Simulation summary

1. the reaction Ir(acac)3* → Ir(CH3C(O)CC(CH3)O)(acac)2* + H* on Ir(111) precovered with 15.5 Si per nm², 1.61 nm² cell, acac: acetylacetonate: optB88-vdW//rev-vdW-DF2 (remark: the same calculation in rev-vdW-DF2 missed its lab check on clean surfaces' barriers; it binds differently on the clean surface; the clean surface's cell may differ in width) ΔETS relative to the clean surface (gas-phase reference for both) 1.38 eV
2. TiN in Fm-3m, Cu migration by the vacancy mechanism, on Ti's site, paired with a vacancy of Ti: r2SCAN Bader charge of Cu in the lowest-energy configuration 0.76 e, m_Cu, lowest-energy state 0.0 Bohr magnetons, relaxation volume in the lowest-energy state -2.7 Å3, shortest Cu–N interatomic distance in the most stable configuration 2.01 Å
3. Al/Sc-terminated Al₃Sc(111) with one Sc atom 4.9 Å below the surface replaced by P, P shifts off the site during geometry optimization: RPBE on rescaled rev-vdW-DF2 geometries (remark: the same calculation in rev-vdW-DF2 missed its lab check on pure metals) ΔE for host + PH₃(g) → host with P in place of one Sc + 3/2 H₂(g) + Sc(s) 2.71 eV
4. amorphous In-Ga-Zn oxide (In:Ga:Zn = 4:2:3), O atom (bonded to 2 In, 1 Ga and 1 Zn; 2.92 Å from the defect) at an O vacancy holding one H (charge +1; as H on metal; the missing O was bonded to 1 In, 1 Ga and 1 Zn; nearest metals Ga at 1.9 Å, Zn at 2.3 Å, In at 2.6 Å, Zn at 3.0 Å and In at 3.5 Å): LAK on r²SCAN geometries (remark: such values missed their lab check; a learned potential made the glass; the sign means little, as η is near 1) ¹⁷O quadrupole coupling C_Q (eQV_zz/h) -1.78 MHz
5. Rh in Fm-3m, free-standing 1.76 nm thick (111) film, 8 atomic layers, with 8 H atoms/nm² adsorbed in an ordered layer on the top face, 300 K, current along [1-21]: r2SCAN (remark: not checked against measurements; magnetic here, unlike the bulk, perhaps spuriously; functionals differ widely on its moments) ballistic conductance per unit width 38.5 G₀/nm, area-specific ballistic conductance G_bal/A 1.70 ×10¹⁵ S/m², specific ballistic conductance (G/A) divided by its bulk value 0.736, conductivity normalised by its bulk value at the same constant τ 0.558, majority-spin fraction of the ballistic conductance 50 %
6. fragmentation of gaseous RhH(PF₃)₂ into RhH(PF₃) and PF₃⁻ upon electron capture: r²SCAN-D4//ωB97X-D3(BJ) (remark: not checked against measurements) thermochemical reaction threshold ΔE(0 K) 1.86 eV
7. gas-phase ion-pair formation e⁻ + Cu(PMe3) → Cu⁻ + PMe3⁺ + e⁻: PBE0-D3(BJ)//ωB97X-D3(BJ) (remark: not checked against measurements) thermochemical reaction threshold ΔE(0 K) 7.36 eV
8. amorphous indium-zinc oxide (5:1 In:Zn), O atom (bonded to 3 In; to 3 In and 1 Zn without the defect; 2.49 Å from the defect) at interstitial H (charge -1; as H on metal; nearest metals Zn at 1.6 Å, In at 1.9 Å, In at 2.9 Å, Zn at 3.1 Å and In at 3.5 Å): r2SCAN (remark: such values missed their lab check; a learned potential made the glass; usually not the lowest form at this charge) ¹⁷O quadrupole coupling C_Q (eQV_zz/h) 5.73 MHz, EFG asymmetry parameter η 0.75
9. Mo(110), with half a layer of O in threefold hollows (2×1), N atom (bonded to 2 C, and to 2 Mo of the surface) of intact adsorbed imidazole, coverage 0.89 per nm²: PBEsol ΔSCF on r²SCAN+rVV10 geometries (remark: not checked against measurements; at best metastable, as a reacted form is lower) core-level N 1s binding-energy shift (relative to N bonded to 2 C in gaseous imidazole, after adding the adsorbate-free surface's work function) 0.54 eV
10. the reaction Ru(EtCp)* + O* → Ru* + cyclo[C(CH2CH3)(O)CHCHCHCH]* on Ru(0001): harmonic transition-state theory on r²SCAN+rVV10//rev-vdW-DF2 (remark: the same calculation in rev-vdW-DF2 missed its lab check on barriers; only an estimate, as no saddle converged) log10 of the site-normalized forward rate constant in s⁻¹ at unit coverages, 200 °C -12.9, log10 of the site-normalized forward rate constant in s⁻¹ at unit coverages, 300 °C -8.5, log10 of the site-normalized forward rate constant in s⁻¹ at unit coverages, 400 °C -5.5, log10 kb (s⁻¹ per site, unit coverages) at 300 °C 6.7
11. [GaF₃(OH)(H₂O)₂]⁻(aq), S = 0 state in an octahedral environment: B3LYP-D4/C-PCM with no outer waters shortest Ga–F bond length 1.881 Å, longest Ga–F bond length 1.887 Å, length of the Ga–O(H) bond 1.892 Å, shortest Ga–O(water) distance 2.195 Å, length of the longest gallium–water bond 2.246 Å
12. a parallel bilayer of Bi2Se3 on InSe midway between AbbA BcAbC and AbbA CaBcA stacking, sites lettered from the bottom, anions in capitals, strained to a common lattice: rev-vdW-DF2 (remark: not checked against measurements) electrostatic potential offset between vacuum plateaus (top minus bottom) -13.8 mV